Compound	Space group	Method	ΔH_f [eV atom⁻¹]	lab value
C2H5N3S2	No. 4	r2SCAN+rVV10	-0.17	-
RuZn5	No. 71	DFT (r2SCAN)	-0.14	-
AgIn3As2Se2	No. 115	r2SCAN+rVV10	-0.42	-
LaSiBO5	No. 144	hybrid DFT (HSE06)	-3.14	-
Mg2InAsN4	No. 31	hybrid DFT (HSE06)	-0.40	-
Ca2GaSnN	No. 123	hybrid DFT (HSE06)	-0.51	-
Sc3Ge4	No. 63	DFT (r2SCAN)	-0.74	-
ThSi2 (thorium disilicide)	No. 191	DFT (r2SCAN)	-0.63	formation enthalpy = -174.1 kJ/mol (hexagonal, 298 K)